Task: estimate the transition-state theory on r²SCAN+rVV10 result for the reaction O-H* + AlMe2(OiPr) → O-AlMe(OiPr)* + CH4 (AlMe2(OiPr) = isopropoxodimethylaluminium) at a full inhibitor layer of acetylacetone (enol) (bound by Hacac + OH* → C5H7O2* + H2O; 3.6 per nm²) on amorphous Al$_{2}$O$_{3}$ with 7.2 OH per 100 Å² of surface (surface cell area 1.11 nm², p = 10 Pa) (remark: not checked against measurements; one patch of a glass that a learned potential made; the slab has a lower form; with estimated vibrations).
Answer: lg(r$_{net}$ / s⁻¹) per site, competing pathways excluded, T = 150 °C -6.7, lg(r$_{net}$ / s⁻¹) per site, competing pathways excluded, T = 250 °C -4.9 and lg(r$_{net}$ / s⁻¹) per site, competing pathways excluded, T = 350 °C -4.8

Q: What does transition-state theory on r²SCAN+rVV10 give for the reaction HfCp2Me2 → Hf(C5H5)2Me* + Me* (HfCp2Me2 = bis(cyclopentadienyl)dimethylhafnium) on bare TiN(100) slab (surface cell area 1.16 nm², p = 10 Pa) (remark: this method missed its lab check on sticking probabilities; the product can fall back, so it assumes a further step that takes 1 s)?
A: The lg(r$_{net}$ / s⁻¹) per site, competing pathways excluded, T = 150 °C is -9.6, the lg(r$_{net}$ / s⁻¹) per site, competing pathways excluded, T = 250 °C is -10.3, the lg(r$_{net}$ / s⁻¹) per site, competing pathways excluded, T = 350 °C is -10.7 and the lg(r$_{net}$ / s⁻¹) per site, competing pathways excluded, T = 450 °C is -11.0.

Q: What does transition-state theory on HSE06-D3(BJ)//r²SCAN+rVV10 give for the reaction [C6H6N]* + HfCp2Me2 → Me* + [C6H6N]Hf(C5H5)2Me (HfCp2Me2 = bis(cyclopentadienyl)dimethylhafnium) at a full inhibitor layer of aniline (bound by aniline + OH* → C6H6N* + H2O; 4.2 per nm²) on amorphous HfO$_{2}$ with 6.7 OH per 100 Å² of surface (surface cell area 1.19 nm², p = 10 Pa) (remark: not checked against measurements; one patch of a glass that a learned potential made; with estimated vibrations)?
A: The lg(r$_{net}$ / s⁻¹) per site, competing pathways excluded, T = 150 °C is -24.1, the lg(r$_{net}$ / s⁻¹) per site, competing pathways excluded, T = 250 °C is -20.0 and the lg(r$_{net}$ / s⁻¹) per site, competing pathways excluded, T = 350 °C is -17.2.

Q: What does transition-state theory on ωB97M-V//r²SCAN+rVV10 give for the reaction Ru(chd)(CO)3 → Ru(chd)(CO)2* + CO (Ru(chd)(CO)3 = tricarbonyl(1,3-cyclohexadiene)ruthenium) on amorphous SiO$_{2}$ with 4.1 OH per 100 Å² of surface (surface cell area 1.45 nm², p = 10 Pa) (remark: r2SCAN+rVV10 missed its lab check on sticking probabilities; a lower path may exist; one patch of a glass that a learned potential made; the slab has a lower form; with estimated vibrations)?
A: The lg(r$_{net}$ / s⁻¹) per site, competing pathways excluded, T = 150 °C is -8.1, the lg(r$_{net}$ / s⁻¹) per site, competing pathways excluded, T = 250 °C is -6.6, the lg(r$_{net}$ / s⁻¹) per site, competing pathways excluded, T = 350 °C is -5.6 and the lg(r$_{net}$ / s⁻¹) per site, competing pathways excluded, T = 450 °C is -4.8.

Q: What does transition-state theory on r²SCAN+rVV10 give for the reaction Ta(NMe2)5 → C10H29N5Ta* + H* (by C-H scission; Ta(NMe2)5 = pentakis(dimethylamido)tantalum) at a full inhibitor layer of aniline (bound by aniline → C6H6N* + ½ H2; 1.9 per nm²), less one molecule per cell, on bare Ru(0001) (1.57 nm² cell, gas at 10 Pa) (remark: not checked against measurements; assumes that the H is carried off; with estimated vibrations)?
A: The lg(r$_{net}$ / s⁻¹) per site, competing pathways excluded, T = 150 °C is 4.1, the lg(r$_{net}$ / s⁻¹) per site, competing pathways excluded, T = 250 °C is 3.7 and the lg(r$_{net}$ / s⁻¹) per site, competing pathways excluded, T = 350 °C is 2.3.

Q: What does transition-state theory on optB88-vdW//r²SCAN+rVV10 give for the reaction Zr(NMe2)4 → C8H23N4Zr* + H* (by C-H scission; Zr(NMe2)4 = tetrakis(dimethylamido)zirconium) on pristine W(110) (surface cell area 1.13 nm², p = 10 Pa) (remark: r2SCAN+rVV10 missed its lab check on sticking probabilities)?
A: The lg(r$_{net}$ / s⁻¹) per site, competing pathways excluded, T = 150 °C is 4.2, the lg(r$_{net}$ / s⁻¹) per site, competing pathways excluded, T = 250 °C is 4.1, the lg(r$_{net}$ / s⁻¹) per site, competing pathways excluded, T = 350 °C is 4.1 and the lg(r$_{net}$ / s⁻¹) per site, competing pathways excluded, T = 450 °C is 4.1.

Q: What does transition-state theory on rev-vdW-DF2//r²SCAN+rVV10 give for the reaction MoCl5 → MoCl4* + Cl* at a full inhibitor layer of (dimethylamino)trimethylsilane (bound by SiMe3(NMe2) → SiC5H14N* + ½ H2; 2.0 per nm²) on pristine Mo(110) (surface cell area 1.54 nm², p = 10 Pa) (remark: not checked against measurements; from a constrained structure, not a true saddle; the inhibitors move aside, over an unknown barrier; with estimated vibrations)?
A: The lg(r$_{net}$ / s⁻¹) per site, competing pathways excluded, T = 250 °C is 4.1, the lg(r$_{net}$ / s⁻¹) per site, competing pathways excluded, T = 400 °C is 4.1 and the lg(r$_{net}$ / s⁻¹) per site, competing pathways excluded, T = 550 °C is 4.0.

Q: What does transition-state theory on ωB97M-V//r²SCAN+rVV10 give for the reaction NH2* + OctSH → C8H17S* + NH3 (OctSH = 1-octanethiol) on NH$_{2}$/NH-terminated amorphous Si$_{3}$N$_{4}$ (4.3 NH$_{2}$/nm², 4.3 NH/nm²) (surface cell area 2.33 nm², p = 10 Pa) (remark: r2SCAN+rVV10 missed its lab check on sticking probabilities; its edge-sharing tetrahedra may be unusually reactive; one patch of a glass that a learned potential made; the slab has a lower form)?
A: The lg(r$_{net}$ / s⁻¹) per site, competing pathways excluded, T = 150 °C is -5.6, the lg(r$_{net}$ / s⁻¹) per site, competing pathways excluded, T = 250 °C is -5.2, the lg(r$_{net}$ / s⁻¹) per site, competing pathways excluded, T = 350 °C is -4.9 and the lg(r$_{net}$ / s⁻¹) per site, competing pathways excluded, T = 450 °C is -4.7.